Computed values

With LDA, we obtain for Cd1 Mg1 S3 Te1 Zn2 (No. 8) a m_h* (harmonic average over directions) of 0.313 m₀ and a formation energy referenced to the P-42m phases of MgCdZn2S4 and MgCdZn2Te4 of 42.88 meV per atom.
With HSE06, we obtain for LaAg5 (P6/mmm) a wavenumber of the lowest-lying optical phonon at the Brillouin zone centre (negative if imaginary) of 21.31 1/cm.
With r2SCAN, we obtain for Ba1 Bi2 S5 Sr1 (No. 8) ([100], [010] shear strain component = +3.6%) a wavenumber of the lowest-lying optical phonon at the Brillouin zone centre (negative if imaginary) of 49.37 1/cm, a one-third of the trace of the high-frequency dielectric tensor of 8.331 and a n_∞ (orientational average) of 2.886.
With PBEsol, we obtain for Au1 Cu1 Ga1 In1 Se3 Te1 (No. 1) a transverse wave speed c_T in a polycrystalline solid of 1.750 km s⁻¹ and a Debye characteristic temperature from elastic data of 199.4 K.